Computed values

## AsSc3Se2(010) surface (C2/m), 5.7 Å film
DFT (r2SCAN) results
calculated E_g: 0.0 eV

## Ta-Ru compound Ta8Ru (I4/mmm)
r2SCAN+SOC results
calculated E_g: 0.0 eV

## ScVO3 (scandium vanadium oxide) (R-3), (11-20) facet, 5.1 Å film
hybrid DFT (HSE06) results
remark: doubtful
calculated E_g: 0.7 eV

## Nb-Mo-Pt-Al compound NbMo4PtAl2 (Pm)
HSE12+SOC results
calculated E_g: 0.0 eV

## Nb-Rh-Al compound NbRh2Al, film, in (110) orientation,, about 8 Å thick
DFT (LDA) results
calculated E_g: 0.0 eV

## Mg-Y-Pd-Al compound Mg2YPd4Al (R-3m), (11-20) facet, 11.3 Å film
hybrid DFT (HSE06) results
calculated E_g: 0.0 eV

## K2PdHg2Cl8 (potassium palladium mercury chloride) (C2/m)
revPBE0 results
calculated E_g: 4.3 eV

## BGaNP(11-20) surface (P3m1), 4.8 Å film
r2SCAN+D4 results
calculated E_g: 1.5 eV

## Bi2SeO6 (Ccce)
r2SCAN+D3(BJ)-ATM results
calculated E_g: 2.7 eV

## Ca-Mg-Au compound CaMgAu2, film, in (10-10) orientation,, about 9 Å thick (on the ordered crystal's own axes), with Pd for the outermost Au
DFT (LDA) results
calculated E_g: 0.0 eV

## Ta-W-Mo compound Ta3W2Mo3 (Immm)
hybrid DFT (HSE06) results
calculated E_g: 0.0 eV

## WSnS4 (Pmmn)
hybrid DFT (HSE06) results
calculated E_g: 0.0 eV

## BaSnCuSe3 (barium tin copper selenide) (P2_1/m)
hybrid DFT (HSE06) results
remark: doubtful: the cells may differ in a second way, such as a distortion that only some of them made, so their differences needn't come from the stated change
calculated E_g: 0.0 eV

## Sr-Mg-La compound SrMg6La5 (Immm), (001) facet, 8.4 Å film
DFT-PBEsol results
calculated E_g: 0.0 eV

## Sr-La compound SrLa7 (Immm), (010) facet, 11.4 Å film
hybrid DFT (HSE06) results
calculated E_g: 0.0 eV

## Ti-Ta-Mn compound Ti2TaMn (P4/mmm), (110) facet, 12.6 Å film
hybrid DFT (HSE06) results
calculated E_g: 0.0 eV